Computed values

Within r²SCAN, Ba2CaAl2Ge2 (Immm) is found to have an average Bader volume of Ba of 31.5 Å^3, an average Bader volume of Ca of 16.7 Å^3, an average Bader volume of Al of 19.2 Å^3 and an average Bader volume of Ge of 42.1 Å^3. Within r²SCAN, SrNi2Al (P63/mmc) is found to have an average Bader volume of Sr of 20.9 Å^3, an average Bader volume of Ni of 22.8 Å^3 and an average Bader volume of Al of 12.4 Å^3. La3AlO (Pm-3m) was studied in r2SCAN+rVV10, where its average Bader volume of La equals 25.6 Å^3, its average Bader volume of Al equals 37.8 Å^3 and its average Bader volume of O equals 11.9 Å^3. Within r2SCAN+rVV10, BaBi2O4 (C2/m) is found to have an average Bader volume of Ba of 23.2 Å^3, an average Bader volume of Bi of 23.6 Å^3 and an average Bader volume of O of 15.4 Å^3.